Simulation summary

Compound & Space group & System & Theory & Remark & Ionization energy [eV] \\
\hline
mercury zinc telluride HgZn$_4$Te$_5$ & I$\bar{4}$m2, no. 119 & (100)-oriented surface, t$_{film}$ = 4.4 Å & HSEsol & - & 5.66 \\
AgZnGaSe3 & Cm & (010) surface, 6.0 Å film & N12-SX & doubtful: this k-mesh is coarse for a metal & 6.00 \\
α-CsReO$_4$ (001) & I4$_1$/amd, no. 141 & t$_{film}$ = 14.7 Å & WC & - & 7.37 \\
strontium gold arsenide SrAuAs & I4$_1$md, no. 109 & (110)-oriented surface, t$_{film}$ = 6.2 Å & HSE03 & - & 3.86 \\
Br2 Li4 N1 Na1 (11$\bar{2}$0) & R$\bar{3}$m, no. 166 & t$_{film}$ = 7.6 Å & hybrid DFT (HSE06) & - & 4.05 \\
cadmium mercury zinc sulfide CdHgZnS$_3$ & P2$_1$, no. 4 & (100)-oriented surface, t$_{film}$ = 18.1 Å & DFT (LDA) & - & 5.87 \\
barium bismuth oxide BaBi$_2$O$_4$ & R$\bar{3}$m, no. 166 & sheet, 1L nanosheet & rVV10 & - & 4.80 \\
SrPb2F6 & Immm & (001) surface, 18.6 Å film & HLE16 & - & 7.87 \\
Ge2STe & P21/m & (010) surface, 8.0 Å film & DFT (r2SCAN) & - & 4.93 \\
MgZn4Se5 & I-4 & (100) surface, 13.5 Å film & hybrid DFT (HSE06) & - & 6.33 \\
rubidium sodium phosphide Rb$_2$NaP & P6$_3$/mmc, no. 194 & (10$\bar{1}$0)-oriented surface, t$_{film}$ = 9.1 Å & hybrid DFT (HSE06) & - & 2.29 \\
manganese iron fluoride MnFe$_2$F$_8$ & I$\bar{4}$2m, no. 121 & (101)-oriented surface, t$_{film}$ = 8.7 Å & hybrid DFT (HSE06) & not the ground state & 9.14 \\